First-principles data

Formula & Space group & Functional & Computed VBM–CBM gap [eV] \\
\hline
NaBiNb2O6 & Fm-3m & DFT (PBEsol) & 0.00 \\